r²SCAN on HSE06 geometries run on alpha-Al2O3 in R-3c, N on O's site next to interstitial Cu, charge +2, spin 1, about C1 symmetry, nucleus: O with 4 Al at 1.86 to 1.99 Å, 4.59 Å from the atom with the most spin (remark: in a test radical the isotropic part was over 25% off the all-electron value) finished: isotropic ¹⁷O hyperfine coupling a = -4.87 MHz, axial ¹⁷O hyperfine coupling b (A∥ = a + 2b) = -2.12 MHz
PBEsol on HSE06 geometries run on monoclinic zirconia, Nb_Zr defect, charge -1, spin 1, about C1 symmetry, nucleus: O with 3 Zr at 2.14 to 2.23 Å and 1 Nb at 2.23 Å, 2.23 Å from the atom with the most spin finished: isotropic ¹⁷O hyperfine coupling a = 2.04 MHz, axial ¹⁷O hyperfine coupling b (A∥ = a + 2b) = -1.74 MHz, quadrupole coupling eQVzz/h of ¹⁷O = -0.87 MHz, net spin on the atom (in its Voronoi cell) = 0.063 electrons
HSE06 run on HfZrO4 (HZO) in Pc, W_Hf-Y_Zr, polar orthorhombic phase, Hf and Zr in alternate (001) planes, charge -1, spin 1, about C1 symmetry, nucleus: O with 1 W at 2.10 Å, 2 Zr at 2.15 to 2.30 Å and 1 Hf at 2.22 Å, 2.1 Å from the atom with the most spin finished: isotropic ¹⁷O hyperfine coupling a = 1.35 MHz, axial ¹⁷O hyperfine coupling b (A∥ = a + 2b) = 1.89 MHz, net spin on the atom (in its Voronoi cell) = 0.059 electrons, net p spin on the atom (in its PAW sphere) = 0.012 electrons
r²SCAN on HSE06 geometries run on MgO in Fm-3m, Pd on Mg's site, charge -1, spin 1/2, about D4h symmetry, nucleus: O with 5 Mg at 1.92 to 2.08 Å and 1 Pd at 2.38 Å, 2.38 Å from the atom with the most spin, mean of 2 alike (remark: in a test radical the isotropic part was over 25% off the all-electron value) finished: isotropic ¹⁷O hyperfine coupling a = 10.3 MHz, axial ¹⁷O hyperfine coupling b (A∥ = a + 2b) = 0.19 MHz